- diamond (carbon): r2SCAN meta-GGA electrons per atom (filled shells, C 2p) 2.8, band centre from the valence band top (filled shells, C 2p) -6.91 eV
- Tb2PtAl6Si4 (R-3m, rhombohedral): r2SCAN meta-GGA electrons per atom (filled shells, Tb 5d) 2.2, band centre from the Fermi level (filled shells, Tb 5d) -2.99 eV, electrons per atom (filled shells, Pt 5d) 9.0, band centre from the Fermi level (filled shells, Pt 5d) -4.82 eV, electrons per atom (filled shells, Al 3p) 2.0, band centre from the Fermi level (filled shells, Al 3p) -4.54 eV
- Mn3Sn2 (Pnma, orthorhombic): r2SCAN meta-GGA electrons per atom (filled shells, Mn 3d) 5.7, band centre from the Fermi level (filled shells, Mn 3d) -2.86 eV, electrons per atom (filled shells, Sn 5s) 1.5, band centre from the Fermi level (filled shells, Sn 5s) -7.92 eV, electrons per atom (filled shells, Sn 5p) 3.2, band centre from the Fermi level (filled shells, Sn 5p) -3.24 eV
- Lu3Cu4Si4 (Immm, orthorhombic): r2SCAN meta-GGA electrons per atom (filled shells, Lu 5d) 2.5, band centre from the Fermi level (filled shells, Lu 5d) -3.11 eV, electrons per atom (filled shells, Lu 4f) 14, band centre from the Fermi level (filled shells, Lu 4f) -4.69 eV, electrons per atom (filled shells, Cu 3d) 9.7, band centre from the Fermi level (filled shells, Cu 3d) -3.67 eV
- CaAu2Si2 (I4/mmm): r2SCAN meta-GGA electrons per atom (filled shells, Au 5d) 9.6, band centre from the Fermi level (filled shells, Au 5d) -5.53 eV, electrons per atom (filled shells, Si 3p) 3.4, band centre from the Fermi level (filled shells, Si 3p) -3.81 eV
- ZrNiAl2 (Cmcm, orthorhombic): r2SCAN meta-GGA electrons per atom (filled shells, Zr 4d) 3.1, band centre from the Fermi level (filled shells, Zr 4d) -2.41 eV, electrons per atom (filled shells, Ni 3d) 8.9, band centre from the Fermi level (filled shells, Ni 3d) -2.66 eV, electrons per atom (filled shells, Al 3p) 2.4, band centre from the Fermi level (filled shells, Al 3p) -3.47 eV
- C32H22CuN8O4S4 (P1, triclinic): r2SCAN+rVV10 electrons per atom (filled shells, N 2p) 2.8, band centre from the valence band top (filled shells, N 2p) -5.90 eV, electrons per atom (filled shells, H 1s) 0.6, band centre from the valence band top (filled shells, H 1s) -7.19 eV, electrons per atom (filled shells, S 3p) 4.3, band centre from the valence band top (filled shells, S 3p) -3.13 eV
- Ni5Pt4Cu (C2/m): r2SCAN meta-GGA electrons per atom (filled shells, Ni 3d) 8.7, band centre from the Fermi level (filled shells, Ni 3d) -2.05 eV, electrons per atom (filled shells, Pt 5d) 9.0, band centre from the Fermi level (filled shells, Pt 5d) -3.68 eV, electrons per atom (filled shells, Cu 3d) 9.7, band centre from the Fermi level (filled shells, Cu 3d) -2.62 eV